H-terminated Si(110) (one H per top-layer Si atom), MoO2Cl2 adsorbed, 1.25 nm² surface unit cell; HSE06-D3(BJ)//r²SCAN+rVV10 (remark: not checked against measurements); molecular adsorption energy (negative if bound) -0.51 eV
hydroxylated m-ZrO₂(1̄11) with 4.5 bridging OH/nm², tetrakis(dimethylamido)molybdenum adsorbed, 1.33 nm² surface unit cell; rev-vdW-DF2//r²SCAN+rVV10 (remark: not checked against measurements; includes a rearrangement of the surface); molecular adsorption energy (negative if bound) -0.98 eV
amorphous Al₂O₃ with 7.2 OH per 100 Å² of surface, 1,2-ethanedithiol adsorbed, 1.11 nm² surface unit cell; optB88-vdW//r²SCAN+rVV10 (remark: not checked against measurements; one patch of a glass that a learned potential made; the slab has a lower form); molecular adsorption energy (negative if bound) -1.11 eV
bare W(110), dichlorodimethylsilane adsorbed, 1.13 nm² cell; rev-vdW-DF2//r²SCAN+rVV10 (remark: this method missed its lab check on desorption); molecular adsorption energy (negative if bound) -0.68 eV
bare TiN(100) surface, dicarbonyl(methylcyclopentadienyl)(nitrosyl)molybdenum adsorbed on a full inhibitor layer of acetylacetone (enol) (bound by Hacac → C5H7O2* + ½ H2; 3.4 per nm²), less one molecule per cell,, 1.78 nm² surface unit cell; optB88-vdW//r²SCAN+rVV10 (remark: not checked against measurements; it binds more strongly between the inhibitors); molecular adsorption energy (negative if bound) -0.71 eV
pristine Cu(111), bis(diethylamino)silane adsorbed, 1.48 nm² surface unit cell; r²SCAN+rVV10; molecular adsorption energy (negative if bound) -1.79 eV
pristine Mo(110), HfCl4 adsorbed on a full inhibitor layer of butanethiol (bound by BuSH → C4H9S* + ½ H2; 5.9 per nm²), less one molecule per cell,, 1.54 nm² surface unit cell; r²SCAN+rVV10 (remark: not checked against measurements; it binds more strongly between the inhibitors; the adsorbed precursor has a lower state, perhaps behind a barrier); molecular adsorption energy (negative if bound) -0.37 eV
amorphous SiO₂ with 4.1 OH per 100 Å² of surface, tetrakis(tert-butoxo)hafnium adsorbed on a full inhibitor layer of bis(dimethylamino)dimethylsilane (bound by SiMe2(NMe2)2 + H* → SiC4H12N* + C2H7N; 2.1 per nm²), 1.45 nm² surface unit cell; r²SCAN+rVV10 (remark: not checked against measurements; crowded by its periodic images; one patch of a glass that a learned potential made; the slab has a lower form); molecular adsorption energy (negative if bound) -0.95 eV